Calculated properties

r²SCAN ΔSCF on r²SCAN+rVV10 geometries run on OH-terminated amorphous InGaZnO4 (6.9 OH nm⁻²), C atom (bonded to 3 H and N; one of 2 alike) of intact adsorbed SiH3(NMe2), coverage 0.86 × 10¹⁴ cm⁻² (remark: not checked against measurements; one small patch, and a learned potential made the glass; the surface is metastable, as it has a lower form; partly dissociated, with a bond stretched by over 18%) finished: core-level C 1s binding-energy shift (relative to C bonded to 3 H and N in gaseous SiH3(NMe2)) = -1.04 eV, initial-state part of the C 1s shift (relative to C bonded to 3 H and N in gaseous SiH3(NMe2)) = 0.09 eV, final-state (screening) part of the C 1s shift (relative to C bonded to 3 H and N in gaseous SiH3(NMe2)) = -1.13 eV